DFT results

amorphous In-Ga-Zn oxide (In:Ga:Zn = 1:3:6), In atom (bonded to 6 O; 3.67 Å from the defect) at interstitial H (charge -1; as H on metal; nearest metals Zn at 1.7 Å, Zn at 1.7 Å, Zn at 2.9 Å, Ga at 3.0 Å and Zn at 3.3 Å) by r2SCAN (remark: such values missed their lab check, which had only other elements; a learned potential made the glass; usually not the lowest form at this charge; includes a lasting rearrangement of the glass; the sign means little, as η is near 1) → ¹¹⁵In C_Q 60 MHz, EFG asymmetry parameter η 0.95
amorphous In-Zn oxide (In:Zn = 5:1), In atom (bonded to 5 O; to 6 O without the defect; 2.59 Å from the defect) at an O vacancy (charge +2; the missing O was bonded to 4 In and 1 Zn; nearest metals Zn at 2.2 Å, In at 2.5 Å, In at 2.6 Å, In at 2.7 Å and In at 2.8 Å) by HSE06 on r2SCAN geometries (remark: such values missed their lab check, which had only other elements; a learned potential made the glass) → ¹¹⁵In C_Q -187 MHz
underdense amorphous InGaZnO4 of density 4.75 g/cm³, In atom (bonded to 5 O at 2.10 to 2.21 Å), non-defective cell, melt-quench realization 4 by HSE06 on r2SCAN geometries (remark: such values missed their lab check, which had only other elements; a learned potential made the glass) → ¹¹⁵In C_Q -186 MHz
amorphous multicomponent oxide with In, Ga and Zn cations in a mole ratio of 5:1:3, In atom (bonded to 5 O and 1 H; to 6 O without the defect; 2.06 Å from the defect) at an O vacancy holding one H (charge +1; as H on metal; the missing O was bonded to 2 In and 1 Zn; nearest metals In at 2.1 Å, In at 2.1 Å, Zn at 2.2 Å, In at 3.2 Å and Zn at 3.2 Å) by LAK on r2SCAN geometries (remark: such values missed their lab check, which had only other elements; a learned potential made the glass) → ¹¹⁵In C_Q -135 MHz